Calculated properties

When the gas-phase dissociative electron attachment e⁻ + TiCl3(dmp) → TiCl3 + dmp⁻ (dmp: 3-dimethylaminopropyl) is calculated with B2GP-PLYP-D3(BJ)//ωB97X-D3(BJ) (remark: not checked against measurements), the minimum energy thermochemically required for the reaction at 0 K is 3.06 eV.

When a defect pair of Zr replacing Hf and a vacant O site in monoclinic HfO2 [P21/c] (charge -1, spin 1/2, on the O site with 4 Hf at a mean 2.20 Å, about C1 symmetry, nucleus: Hf with 7 O at 2.05 to 2.26 Å, 3.41 Å from the atom with the most spin) is calculated with HSE06 (remark: hardly checked against measurements for such a metal; the orbital term is left out, and may be large; the isotropic part lacks core polarization), the smallest-magnitude principal value of the ¹⁷⁷Hf hyperfine tensor is 7.39 MHz, the ¹⁷⁷Hf principal hyperfine coupling constant (middle by magnitude) is 7.78 MHz and the ¹⁷⁷Hf principal hyperfine coupling constant (largest in magnitude) is 8.11 MHz.

We ran HSE06 on a Ga vacancy with added 2 H near the interface of Al2O3 on GaN(0001) (3.4 Å from the Al2O3/Ga-face GaN(0001) interface (interface 1), on the GaN side) (remark: one site in one model) and found that its net magnetic moment (spin only) in charge state +4 is 1 μB and its largest Hirshfeld-projected spin on any one atom, an N atom, charge state +4 is 0.44 μB.

When a defect pair of La replacing Zr and a vacant O site in monoclinic ZrO2 (charge +2, spin 1/2, on the O site with 3 Zr at a mean 2.09 Å, about C1 symmetry, nucleus: Zr with 6 O at 1.98 to 2.15 Å, 2.15 Å from the atom with the most spin) is calculated with HSE06 (remark: the isotropic part lacks core polarization), the anisotropic component (A∥ − A_iso)/2 of the ⁹¹Zr hyperfine tensor is 0.34 MHz.

We ran rev-vdW-DF2 on the reaction HfF4(g) + 4/3 Si3H8(g) → HfSi2(s) + 2 SiF2(g) + 16/3 H2(g) (remark: this method missed its lab check, putting depositions too far uphill) and found that its electronic energy of reaction is 1.86 eV, its reaction free energy at 200 °C with each gas at 1 bar is -0.99 eV, its reaction free energy at 300 °C with each gas at 1 bar is -1.53 eV and its reaction free energy at 400 °C with each gas at 1 bar is -2.06 eV.

When diffusion of the pair of substitutional Cl and a vacancy on N sites along the Σ7 (21-30) twin boundary in WC-type TaN is calculated with r2SCAN (remark: not checked against measurements; not relaxed in its magnetic state), the point-defect segregation energy from bulk TaN (negative if exothermic) is -5.40 eV.

When the aqueous cleavage of the Hf-O bond of Hf(OH)3-OHf(OH)3 (a cluster model of HfO2) by water (2 further explicit waters, in pure water, hydrolysis) is calculated with LC-ωPBE-D3(BJ)/SMD//B3LYP-D4 (remark: this method missed its lab check; includes the metal's uptake of water; the metal may hold too few waters; forms with a further bridge, which can be much lower, were left out), the relative Gibbs energy of the pre-reactive complex (25 °C, separated reactants as zero) is -79.2 kJ mol⁻¹, the ΔG(separated reactants → TS) at 25 °C for Hf–O rupture is -27.6 kJ mol⁻¹ and the Gibbs free energy of the product complex relative to the separated reactants at 25 °C is -29.1 kJ mol⁻¹.

When the divacancy in cubic diamond (C) (μ_tot(q = -1) = 1 μB, μ_tot(q = -2) = 0 μB) is calculated with HISS (remark: the spin is unsure; may be a broken-symmetry spin state; this method missed its lab check), the ε(−/2−) − Ev is 3.52 eV and the Ec − ε(−/2−) is 2.50 eV.

We ran r2SCAN molecular dynamics on a PKA on the N sublattice of BN (hexagonal BN structure, atom with 3 B neighbours, 192 atoms at 0 K, lattice from r2SCAN+rVV10, recoil direction [0 -1 1 0.32] (63° from a bond), passing 1.2 Å from the B atom 2.6 Å along the path, one run with a 24.8 eV recoil) and found that its final N_vac(B) is 0.00, its final N_vac(N) is 1, its total number of atoms left in interstitial, off-lattice or antisite positions is 1, its N_repl (same-species replacements) is 0.00 and its distance between the initial and final positions of the primary knock-on atom (PKA) is 3.9 Å.

When the reaction Rh(EtCp)(cod)* + H* → Rh(cod)* + EtCpH* on Rh(100) (EtCpH: 1-ethylcyclopentadiene, cod: 1,5-cyclooctadiene) is calculated with harmonic transition-state theory on RPBE//rev-vdW-DF2 (remark: an adsorbed state has a lower form, perhaps behind a barrier; the program warned about an electronic state; only an estimate, as no saddle converged), the common logarithm of the rate constant of the forward reaction in s⁻¹ per site, at 200 °C and unit coverages is 1.3, the common logarithm of the rate constant of the forward reaction in s⁻¹ per site, at 300 °C and unit coverages is 3.3 and the common logarithm of the rate constant of the forward reaction in s⁻¹ per site, at 400 °C and unit coverages is 4.6.

We ran ωB97X-D3(BJ) on the product complex of the gas-phase ligand exchange MoBr4 + Al(CH3)3 → Mo(CH3)Br3 + Al(CH3)2Br (triplet) and found that its S − S(separated reactants) at 298 K and 1 bar is -163.3 J/(mol K), its r_Br–Al (extra reactant–reactant bond) is 2.49 Å, its Mayer bond order of the additional Br–Al bond between the two reactants is 0.49, its Hirshfeld fragment charge (first reactant) is 0.02 e and its sum of atomic spin populations over the first reactant is 1.96.

When a Zn atom (bonded to 4 O; 2.86 Å from the defect) at an O vacancy (charge +2; the missing O was bonded to 2 In and 2 Zn; nearest metals In at 2.1 Å, Zn at 2.4 Å, In at 2.5 Å, Zn at 2.7 Å and Zn at 2.9 Å) in amorphous multicomponent oxide with In, Ga and Zn cations in a mole ratio of 5:1:3 is calculated with r2SCAN (remark: such values missed their lab check; a learned potential made the glass; includes a lasting rearrangement of the glass), the ⁶⁷Zn quadrupolar coupling constant C_Q is 15.4 MHz and the asymmetry ηQ of the quadrupole coupling tensor is 0.23.